First-principles data

According to r2SCAN, an O atom (bonded to 1 In and 3 Zn; 3.45 Å from the defect) at interstitial H (charge -1; as H on metal; nearest metals Zn at 1.7 Å, Zn at 1.7 Å, Zn at 1.8 Å, Zn at 2.8 Å and In at 3.2 Å) in amorphous In-Zn oxide (In:Zn = 1:2) (remark: such values missed their lab check; a learned potential made the glass; it may ionize in a larger cell; usually not the lowest form at this charge) has a ¹⁷O C_Q of -2.04 MHz and an asymmetry parameter of the nuclear quadrupole interaction of 0.59.
At the LAK on r2SCAN geometries level, an O atom (bonded to 2 In, 1 Ga and 1 Zn; 2.37 Å from the defect) at an O vacancy (charge +2; the missing O was bonded to 3 Ga and 1 Zn; nearest metals Ga at 2.1 Å, Zn at 2.3 Å, Ga at 2.4 Å, Ga at 2.4 Å and Ga at 3.1 Å) in low-density a-InGaZnO₄ (ρ = 5.53 g/cm³) (remark: such values missed their lab check; a learned potential made the glass) shows a ¹⁷O C_Q of 3.38 MHz.
According to transition-state theory on optB88-vdW//r2SCAN+rVV10, the reaction Hf(NMe2)4 → Hf(NMe2)3* + NMe2* (Hf(NMe2)4 = tetrakis(dimethylamido)hafnium) at a full inhibitor layer of aniline (bound by aniline → C6H6N* + ½ H2; 2.6 per nm²) on clean Mo(110) (10 Pa gas pressure, 1.54 nm² cell) (remark: not checked against measurements; from a constrained structure, not a true saddle; the final products' energy is unknown; with estimated vibrations) has a common logarithm of the net per-site reaction rate in s⁻¹ at 150 °C, competition from other reactions ignored of -32.7, a common logarithm of the net per-site reaction rate in s⁻¹ at 250 °C, competition from other reactions ignored of -27.6 and a common logarithm of the net per-site reaction rate in s⁻¹ at 350 °C, competition from other reactions ignored of -24.2.
At the transition-state theory on HSE06-D3(BJ)//r2SCAN+rVV10 with a ωB97M-V cluster correction level, the etch step (*O)3SiF + CH2F2(g) → (*O)2SiF2 + *OCH2F (CH2F2 breaking the Si-O back bond) on amorphous SiO₂ with a surface OH density of 4.1 nm⁻² (attack on the 1.63 Å bond of the Si with pre-reaction bonds to F (1.58 Å) and O (1.60, 1.61, 1.63 Å), in a cell of 1.45 nm²) (remark: r2SCAN+rVV10 missed its lab check on barriers; a lower path may exist; one patch of a glass that a learned potential made; one site of one small amorphous model; the reference surface relaxed to a lower form; the surface is metastable, as it has a lower form) shows a log₁₀ of the barrier-crossing rate (s⁻¹ per free site) from the gas phase at 25 °C and 1 Torr of -37.8, a log₁₀ of the barrier-crossing rate (s⁻¹ per free site) from the gas phase at 250 °C and 1 Torr of -20.7, a log₁₀ of the barrier-crossing rate (s⁻¹ per free site) from the gas phase at 600 °C and 1 Torr of -11.4, a log base 10 of the per-second reaction rate constant of the adsorbed species at 25 °C of -32.8, a log base 10 of the per-second reaction rate constant of the adsorbed species at 250 °C of -13.6 and a log base 10 of the per-second reaction rate constant of the adsorbed species at 600 °C of -3.3.
According to r2SCAN+rVV10, the perovskite polymorph of KTaO₃ (biaxially strained (001) film, ε = +1%, Amm2 structure, pseudocubic axes apc ≤ bpc) (remark: this method missed its lab check; the cell is polar, so this may be a frozen ferroelectric's response; r2SCAN+rVV10 missed a lab check of how strain shifts anatase's soft mode; the soft mode is very sensitive to the pseudopotentials) has a soft-mode wavenumber along a of 108 cm-1, a soft-mode wavenumber along b of 108 cm-1, a soft TO mode frequency for E ∥ c of 139 cm-1, a fraction of the a-axis ionic permittivity due to the soft mode of 0.54, a ratio of the soft-mode dielectric strength to the ionic permittivity along b of 0.56 and a fraction of the c-axis ionic permittivity due to the soft mode of 0.79.
At the HISS + one-dimensional multiphonon theory with HSE06 coupling level, a substitutional Lu impurity at the Hf site (Lu_Hf) in orthorhombic HfO₂ (space group Pca2₁, no. 29) (total magnetization (μB): 1 for q = 0, 0 for q = -1) (remark: the same atoms are lower as another defect; the carrier changes its orbital on the way; from an extrapolated curve; near or past the s-wave limit, so it only shows fast capture; such values missed their lab check badly, and real capture can be far faster) shows a direct multiphonon-emission cross section for valence-band hole capture at 300 K, q = -1 of 2.8e-13 cm².
At the HSE06 on r2SCAN geometries level, Si-doped InGaZnO₄ (R3m, 25% of Ga sites substituted, 3.1×10²¹ cm⁻³) (periodically doped crystal, Ga and Zn segregated by layer, neutral dopants, cell held at the pristine r2SCAN size and shape, no spin-orbit interaction) (remark: not checked against measurements) shows a Fermi level relative to the conduction band minimum of the undoped host at the same electron concentration with a jellium background of 2.116 eV.
At the r2SCAN+rVV10 with PBEsol's Born charges and ε∞ level, a TiO₂/HfO₂ superlattice (anatase structure, (001) orientation) (1 and 1 cation planes in turn, stress-free, space group C2, the ideal anatase cell's axes a ≤ b, single domain at 0 K and fixed strain) (remark: this method missed its lab check; the cell is polar, so this may be a frozen ferroelectric's response) shows an out-of-plane dielectric constant between fields of ±1 MV/cm of 22.9, a field-induced out-of-plane polarization at 1 MV/cm of 1.94 μC cm⁻² and a stored energy density U at 1 MV/cm along the stacking direction of 0.97 J/cm³.
According to r2SCAN, an O atom (bonded to 1 In and 2 Ga; 3.17 Å from the defect) at interstitial H (charge -1; as H on metal; nearest metals Zn at 1.7 Å, In at 1.8 Å, Ga at 2.8 Å, In at 3.2 Å and Zn at 3.2 Å) in amorphous In-Ga-Zn oxide (In:Ga:Zn = 1:3:2) (remark: not checked against measurements; a learned potential made the glass; the structure isn't a minimum in HSE06; usually not the lowest form at this charge; without the cell's charged background, about 0.2 eV higher per unit of positive charge; with the core hole its sign may differ) has an initial-state contribution to the O 1s binding energy shift from the average over O atoms in the defect-free film of -0.05 eV and an initial-state contribution to the O 1s binding energy shift, referenced to the same atom with no defect present of 0.04 eV.
At the RPBE//rev-vdW-DF2 level, breakdown of CCCCC already adsorbed on Si-terminated TaSi₂(101̄2) into CCCC* and adsorbed C (remark: not checked against measurements; the surface itself rearranges) shows a ΔE of reaction with adsorbates at infinite separation of -0.28 eV.
At the CCSD(T)//ωB97X-D3(BJ) level, the gas-phase dissociative electron attachment e⁻ + CrO2Me2 → Cr(O)Me2⁻ + O (remark: not checked against measurements; a large triples correction) shows a thermodynamic energy threshold E_thr at 0 K of 4.08 eV.
According to RPBE, self-diffusion along the Σ9 (221)[11̄0] symmetric tilt GB in fcc Cu (remark: the same calculation in r2SCAN missed its lab check) has an activation energy Q for diffusion parallel to [11̄0], incl. any defect formation of 0.78 eV, an activation energy Q for diffusion parallel to [114̄], incl. any defect formation of 0.78 eV and an activation energy difference relative to bulk diffusion, along the easiest direction of -0.91 eV.